Formula; Case; Theory; Remark; O K-edge absorption threshold (taken at a cross-section of 0.25 Mb) [eV]; O K-edge absorption centroid position in the 528–548 eV window [eV]; Oxygen K-edge absorption peak energy (1st of 2 peaks) [eV]; hν at the 2nd of 2 O K-edge absorption maxima [eV]
a-InGaZnO4 obtained at a quenching rate of 270 K ps⁻¹; "O atom (of a hydroxyl; neighbours Ga at 2.00 Å (which has 4 O), Zn at 2.04 Å (4 O), Zn at 2.10 Å (4 O); H at 0.983 Å; 0.98 Å from the defect) at interstitial H (charge +1; as a hydroxyl; nearest metals Ga at 2.4 Å, Zn at 2.4 Å, Zn at 2.6 Å, Zn at 2.9 Å and Zn at 3.2 Å), spectral broadening 1 eV, measured ZnO peak used as the energy calibration standard"; r2SCAN with half a core hole; "such values missed their lab check; a learned potential made the glass"; 534.50; 540.29; 537.8; 539.6